## monoclinic As2Se3
r2SCAN+rVV10 results
Pugh's ratio B/G: 1.53
longitudinal wave velocity: 2.80 km s⁻¹
transverse elastic wave velocity vt: 1.65 km s⁻¹
Debye velocity: 1.83 km s⁻¹
θD: 184 K
lower limit of lattice thermal conductivity: 0.39 W/(m K)
measured: As2Se3 (amorphous): longitudinal speed of sound = 2.25 km/s, transverse speed of sound = 1.29 km/s (290 K), Debye temperature = 144 K (low-temperature limit)

## triclinic C8H8ClNO6 (P-1)
r2SCAN+rVV10 results
CBM effective mass: 3.30 m0